DFT results

We ran AM05 on GaCuPdLa (11-20) (space group R3m, #160) (slab thickness = 8.7 Å) and found that its electronic density of states near the Fermi level (within about 0.2 eV) is 0.757 states/eV per atom.
We ran DFT-LDA on Al₆Cu₃Ir (11-20) (space group P3m1, #156) (slab thickness = 6.2 Å) (remark: doubtful: it includes the strain energy of another functional's geometry) and found that its γ_surf is 1.71 J/m^2.
When the Zn_Ga defect in GaPt₄Si (space group P4/mmm, #123) (1/4 substitution) is calculated with r²SCAN, the electronic density of states near the Fermi level (within about 0.4 eV) is 0.207 states/eV per atom.
When the neutral V_Ta defect (site 1 of 3) in W₆NbTa₅ (space group Immm, #71) (24-atom host supercell, chemical potentials taken from the elemental phases) is calculated with r²SCAN+SOC (remark: doubtful: it includes the strain energy of another functional's geometry), the formation enthalpy is 5.17 eV.
We ran DD-RSH-CAM on Zn3Al2O6 (space group R3m) and found that its calculated widest band gap in the vicinity of the Fermi level is 5.350 eV and its calculated highest occupied to lowest unoccupied eigenvalue gap is 5.350 eV.
We ran r²SCAN on Ga₆Ni₅ (001) (space group Immm, #71) (slab thickness = 11.9 Å) and found that its calculated energy gap is 0.00 eV.
We ran GGA-PBEsol on Pb substituting for Sb in Hf5GaSb3 (space group P63/mcm) (1 in 12) and found that its ΔE_sub is 0.93 eV.
We ran GGA-PBEsol on the neutral V_K defect in RuLaK₂O₆ (space group Fm-3m, #225) (30-atom host supercell, chemical potentials taken from the elemental phases) and found that its formation enthalpy is 3.74 eV.
When a neutral Se-on-Pb antisite (site 4 of 4) in Pb7S4Se3 (space group C2/m) (42-atom cell, from the pure elements) is calculated with r²SCAN, the formation enthalpy is 2.52 eV.
When boron substituting for zinc in orthorhombic Po$_2$Rb$_2$Zn (space group Ibam) (1 out of 6) is calculated with r²SCAN, the a-axis length is 7.691 Å, the b lattice parameter is 14.91 Å, the cell parameter along the c axis is 7.230 Å, the average bond length at the dopant site (4 nearest neighbors) is 2.606 Å and the ΔV/V (per-atom volumes) is -1.137 %.
We ran TASK on a (11-20)-cut slab of YMg₂As₂ (~11 Å thick, indexed on the ordered crystal's axes) and found that its electron work function is 2.84 eV.
When Ni substituting for Mg in Mg3N2 (space group Ia-3) (1 in 24) is calculated with MS-PBEl, the net μ_spin per cell is 2.001 μ_B and the largest single-site spin moment (m_max) is 1.472 μ_B.